[optB86b-vdW on r²SCAN geometries] orthorhombic TiSi2 (space group Cmcm), vacancy-mediated Sb diffusion, substituting for Si, with an Si vacancy partner, cell setting a < c < b, rich conditions bounded by the elemental phases or by spontaneous vacancy formation, other compounds neglected (remark: the same calculation in r2SCAN missed its lab check; diffusion in real samples may be far faster): activation energy of diffusion with equilibrium vacancies (Ti-rich) = 0.33 eV, activation energy of diffusion with equilibrium vacancies (Si-rich) = 1.18 eV
[r²SCAN on HSE06 geometries] wurtzite GaN (space group P63mc), Fe on Ga's site next to interstitial Be, charge +1, spin 2, about Cs symmetry, nucleus: N with 1 Be at 1.65 Å, 3 Ga at 1.98 to 2.03 Å and 1 Fe at 2.19 Å, 2.19 Å from the atom with the most spin, mean of 2 alike (remark: in a test radical the isotropic part was over 25% off the all-electron value): isotropic ¹⁴N hyperfine coupling a = 5.08 MHz, axial ¹⁴N hyperfine coupling b (A∥ = a + 2b) = 0.85 MHz
[harmonic transition-state theory on RPBE//rev-vdW-DF2] CH3CH2OH(a) → CH3CHOH(a) + H(a) on the Mo(110) surface with a preadsorbed iodine density of 5.3 atoms/nm², supercell area of 1.12 nm² (remark: the layer rearranges into a higher form than its reference, and a lower one may exist; the barrier may be too high, as the path starts above the reactants' lowest state): log10 of the backward rate constant in s⁻¹ (300 °C, per site at unit coverages) = 8.6
[LC-ωPBE-D3(BJ)/SMD//B3LYP-D4] Si(SiH3)2(OH)-H + H2O2 + NH3 reaction in water oxidizing the Si-H bond (silicon cluster model), 3 further explicit H2O molecules, [etchant] 1 M, preassociated, alternative path, one-step oxidation pathway (remark: this method missed its lab check): Gibbs energy barrier at 25 °C (largest rise from the reactants or any minimum reached first) = 122.4 kJ/mol
[r²SCAN + one-dimensional multiphonon theory with HSE06 coupling] cubic diamond (C), Al–H complex (Al_{C}–H_{i}), total spin moment of 1 μB in the -1 charge state and 0 μB in the -2 charge state (remark: the pair isn't bound at some charges; such values missed their lab check badly, and real capture can be far faster): direct multiphonon capture cross-section at 300 K (electron capture at charge -1) = 1.4e-19 cm²
[DFT (PBEsol)] perovskite BaZrO3 with 2 Y for Zr and 1 O vacancy in 8 formula units, lowest arrangement found, stress-free, space group Pmm2, pseudocubic axes a ≤ b ≤ c (remark: not checked against measurements; includes local shifts around the defects): mean polar displacement of Zr along a = 0.000 Å, mean polar displacement of Zr along b = 0.027 Å, mean polar displacement of Zr along c = 0.000 Å
[r²SCAN on HSE06 geometries] monoclinic ZrO2, Ga–Ge complex (GaZr–GeZr), charge 0, spin 1/2, about C1 symmetry, nucleus: Zr with 7 O at 2.09 to 2.25 Å, 3.36 Å from the atom with the most spin (remark: a lower, rearranged state exists; the isotropic part is numerically unsure by about 3 MHz; the isotropic part lacks core polarization; in a test radical the isotropic part was over 25% off the all-electron value): isotropic ⁹¹Zr hyperfine coupling a = 4.58 MHz
[r²SCAN+rVV10//rev-vdW-DF2] C2H5(a) → C2H4(a) + H(a) on RuAl(110)-Al/Ru (remark: not checked against measurements; the slab's lower magnetic state isn't used): reaction energy (each species adsorbed separately) = -0.48 eV